First-principles data

Al(N(CH3)2)3I surface species on the Al-terminated (110) facet of γ-phase TiAl by RPBE//rev-vdW-DF2 (remark: the same calculation in rev-vdW-DF2 missed its lab check) => formation energy (against Al(s), CH4(g), NH3(g), HI(g) and H2(g)) 4.60 eV
CH2C(O)O adsorbed on the Mo(110) surface by RPBE//rev-vdW-DF2 (remark: the same calculation in rev-vdW-DF2 missed its lab check) => formation energy (against CH4(g), H2O(g) and H2(g)) 2.09 eV
interstitial Cl in amorphous InGaZnO4 of low density (4.75 g/cm³), at a site where it rests at charge -1 as a chloride ion, with Cl bonded to Zn at 2.25 Å, Zn at 2.67 Å, Fermi level at the conduction band minimum, against ½Cl2 by HISS (remark: a learned potential made the glass; not checked against measurements; one site in one model) => formation energy (charge -1) -2.72 eV
CH3C(CH3)NCCH3 adsorbed on Al-terminated θ-CuAl2(001) by rev-vdW-DF2 (remark: this method missed its lab check) => formation energy (against CH4(g), NH3(g) and H2(g)) 3.74 eV
S on O's site near the interface of amorphous Al2O3 on monolayer MoS2, 1.0 Å into the amorphous Al2O3 from interface 1, at a site bonded to 3 Al, Fermi level at the VBM of monolayer MoS2, against orthorhombic S8 and O2 molecules by HISS (remark: one site in one model; includes a wider rearrangement of the stack; not converged with the cell's size; not checked against measurements) => formation energy (charge +2) 1.69 eV, formation energy (charge +1) 2.65 eV
SiHF2 adsorbed on the Ir(111) surface by optB88-vdW//rev-vdW-DF2 (remark: the same calculation in rev-vdW-DF2 missed its lab check) => formation energy (against HF(g), SiH4(g) and H2(g)) -3.87 eV
CH3C(CH)C(CH2)(CH3)O adsorbed on Ru(0001) by optB88-vdW//rev-vdW-DF2 (remark: the same calculation in rev-vdW-DF2 missed its lab check) => formation energy (against CH4(g), H2O(g) and H2(g)) 4.38 eV
Co(CO)3 adsorbed on Si-terminated CoSi2(111) precovered with 16.1 Si per nm², 1.12 nm² cell by RPBE//rev-vdW-DF2 (remark: the same calculation in rev-vdW-DF2 missed its lab check on clean surfaces) => formation energy (against Co(s), CH4(g), H2O(g) and H2(g)) 6.01 eV